First-principles data

tetragonal MgLa4Cu [P4/mmm] by GGA-PBEsol => volume 28.6 Å³/atom
wurtzite-derived zinc silicon nitride, Sn_{Si} defect, 1 in 8 by DD-RSH-CAM => calculated widest gap near the Fermi level 5.075 eV, calculated gap between filled and empty levels 5.075 eV
cubic CoCu2 [Fm-3m] by MACE-MPA-0 (machine-learned potential) => bulk modulus 88 GPa
TiIrP [P-62m], (10-10) surface, 21.5 Å film by PET-OMat-S (machine-learned potential) => surface energy 2.04 J/m2
Zr5Sc3Pb8 [Cm] by HSE (remark: doubtful: it includes the strain energy of another functional's geometry) => formation energy -0.27 eV/atom
zinc-blende aluminium antimonide by HSE => lattice constant a 6.170 Å [experiment: a = 6.14 Å (300 K)]
hexagonal Zr3Ti3Ge2Si(10-10) surface [P-62m], 6.1 Å film by GGA-PBEsol => surface energy 2.37 J/m2
triclinic Fe2Pd5 [P-1], Mn_{Fe} defect, 1 in 8 by LDA (remark: doubtful: it includes the strain energy of another functional's geometry) => substitution energy 0.02 eV
NbMoSe4 [R3m] by HSE06+D3(BJ) => density of states within about 0.4 eV of the Fermi level 0.332 states/eV per atom
monoclinic LaInZnTe3 [P21/m] by r²SCAN => shear modulus (Hill average) 13.00 GPa, Young's modulus (Hill average) 31.90 GPa, Poisson's ratio (Hill average) 0.228, longitudinal speed of sound in a polycrystal 2.610 km/s, transverse speed of sound in a polycrystal 1.550 km/s
rhombohedral Ta4Nb3 [R-3m], neutral V_{Ta} defect (next to 4 Nb and 4 Ta), 28-atom cell by HSE => density of states within about 0.4 eV of the Fermi level 1.003 states/eV per atom
SnGe15 [Amm2] by r²SCAN => lattice constant a 4.058 Å, lattice constant b 8.118 Å, lattice constant c 22.87 Å
monoclinic Cs2SrSn2Se4(010) surface [C2/m], 6.3 Å film by HISS (remark: doubtful: the cells may differ in a second way, such as a distortion that only some of them made, so their differences needn't come from the stated change) => calculated smallest direct gap 2.587 eV
BiGaO3 [P21/c] by r²SCAN => calculated band gap 3.57 eV
monoclinic SrLaFeSnO6 [Pc], Al_{Sn} defect, 1 in 4 by HISS (remark: not the ground state) => calculated widest gap near the Fermi level 3.590 eV, calculated gap between filled and empty levels 0.000 eV, net spin moment of the cell 19 μB, largest spin moment on one atom 4.168 μB
orthorhombic copper sesquioxide(010) surface [Fdd2], 11.9 Å film by r²SCAN => electron affinity 6.78 eV